First-principles data

r2SCAN+SOC gives hexagonal Li2AuAs in No. 194 a formation energy per atom of -0.63 eV atom⁻¹.
DFT (LDA) gives monoclinic Fe2P2O7 in No. 12 (remark: doubtful: it includes the strain energy of another functional's geometry) a formation energy per atom of -1.97 eV atom⁻¹.
DFT-PBEsol predicts that tetragonal Ru2NiAl3 in No. 123 has a formation energy per atom of -0.67 eV atom⁻¹.
DFT-HSE06 predicts that ZrMoP in P-62m has a formation energy per atom of -1.14 eV atom⁻¹.
SCAN predicts that hexagonal BeZn2STe2 in No. 186 (remark: doubtful: it includes the strain energy of another functional's geometry) has a formation energy per atom of -0.59 eV atom⁻¹.
WC predicts that BaSiO3 in P212121 (remark: doubtful: it includes the strain energy of another functional's geometry) has a formation energy per atom of -3.14 eV atom⁻¹. Measurements on it find a formation enthalpy of -1623.6 kJ/mol (298 K).
DFT-PBEsol gives monoclinic CGe2Pb2Si3 in No. 5 a formation energy per atom of 0.39 eV atom⁻¹.
DFT-HSE06 gives RaAu2F6 in Immm a formation energy per atom of -1.82 eV atom⁻¹.
DFT-r2SCAN predicts that tetragonal ZrPbO4 in No. 119 has a formation energy per atom of -2.32 eV atom⁻¹.
DFT-r2SCAN predicts that trigonal Sc2InGa3N6 in No. 164 has a formation energy per atom of -0.80 eV atom⁻¹.
DFT (LDA) predicts that tetragonal MgMnNi4Au2N2 in No. 139 (remark: not the ground state; doubtful: it includes the strain energy of another functional's geometry) has a formation energy per atom of -0.37 eV atom⁻¹.
DFT-r2SCAN gives orthorhombic Ga2Al2PSb3 in No. 38 a formation energy per atom of -0.29 eV atom⁻¹.
MS-B86bl predicts that hexagonal Y3CuAl3Sn2 in No. 189 has a formation energy per atom of -0.62 eV atom⁻¹.
HSE06+D3(BJ) gives trigonal Hf2TaSe3Te3 in No. 156 a formation energy per atom of -1.02 eV atom⁻¹.
DFT-HSE06 predicts that orthorhombic Ba2Au2Zn in No. 71 (remark: doubtful: it includes the strain energy of another functional's geometry) has a formation energy per atom of -0.54 eV atom⁻¹.
r2SCAN+rVV10 gives In2Ga2PSb3 in P3m1 (remark: doubtful: it includes the strain energy of another functional's geometry) a formation energy per atom of -0.20 eV atom⁻¹.
RPA@PBEsol predicts that B2 VRu (remark: doubtful: it includes the strain energy of another functional's geometry) has a formation energy per atom of -0.29 eV atom⁻¹.
r2SCAN+D3(BJ) gives rhombohedral LuHBr in No. 166 a formation energy per atom of -1.47 eV atom⁻¹.
SOGGA predicts that tetragonal BaCaSi4 in No. 119 has a formation energy per atom of -0.43 eV atom⁻¹.
r2SCAN+D3(BJ)-ATM+SOC predicts that tetragonal In6P2As3Sb in No. 115 has a formation energy per atom of -0.32 eV atom⁻¹.
vdW-DF3-opt2 predicts that hexagonal Rb2NaP in No. 194 has a formation energy per atom of -0.29 eV atom⁻¹.
r2SCAN+rVV10 gives tetragonal Ti2Bi in No. 139 (remark: doubtful: it includes the strain energy of another functional's geometry) a formation energy per atom of -0.22 eV atom⁻¹.
BEEF-vdW predicts that trigonal CaMg7O8 in No. 156 has a formation energy per atom of -2.75 eV atom⁻¹.
SevenNet-l3i5 (machine-learned potential) gives trigonal SrIr2P2 in No. 154 a formation energy per atom of -0.91 eV atom⁻¹.
DFT-PBEsol predicts that orthorhombic La2Fe3MoC4 in No. 21 has a formation energy per atom of -0.16 eV atom⁻¹.
r2SCAN+rVV10 predicts that Mg2HgZnS4 in I-42m (remark: doubtful: it includes the strain energy of another functional's geometry) has a formation energy per atom of -1.15 eV atom⁻¹.
PET-MAD-S 1.6 (machine-learned potential) predicts that tetragonal LiRb2N in No. 115 (remark: doubtful: it includes the strain energy of another functional's geometry) has a formation energy per atom of 0.60 eV atom⁻¹.
DFT-HSE06 predicts that MgZn3Te4 in R3m has a formation energy per atom of -0.71 eV atom⁻¹.
PET-MAD-S 1.6 (machine-learned potential) gives rhombohedral RuCuAl4 in No. 166 a formation energy per atom of -0.29 eV atom⁻¹.
DFT-HSE06 predicts that CdSn4Se5 in I4/m (remark: doubtful: it includes the strain energy of another functional's geometry) has a formation energy per atom of -0.42 eV atom⁻¹.
DFT (LDA) predicts that Zr5Hg in P4/mmm has a formation energy per atom of -0.13 eV atom⁻¹.
MS2 gives YAl2Ge2 in P-3m1 (remark: doubtful: it includes the strain energy of another functional's geometry) a formation energy per atom of -0.46 eV atom⁻¹.